{"compound": "LaCu4P2", "space_group": "#166", "method": "LDA", "ΔHf [eV/atom]": -0.6}
{"compound": "Hf3C2", "space_group": "#70", "method": "r2SCAN", "ΔHf [eV/atom]": -0.9}